DFT results

transition-state theory on rev-vdW-DF2//r2SCAN+rVV10 (no better than guessing on published processes) predicts that the initial uptake of (diisopropylamino)silane after the inhibitor aniline (100 Pa; a full layer wherever it stays) on clean W(110) vs. a-Si3N4, σ(NH2) = 4.3 nm⁻², σ(NH) = 4.3 nm⁻² (precursor at 10 Pa) (remark: this method missed its lab check on sticking probabilities; first steps on ideal surfaces, not a film's selectivity; one patch of a glass that a learned potential made; the slab has a lower form; this approach missed its lab check on selectivity; uptake on Si3N4 may be too low; uptake on W(110) may be too high) has a log10 of the ratio of the uptake rate on W(110) to that on Si3N4 at 150 °C of 13.3, a log10 of the ratio of the uptake rate on W(110) to that on Si3N4 at 250 °C of 12.0 and a log10 of the ratio of the uptake rate on W(110) to that on Si3N4 at 350 °C of 11.1.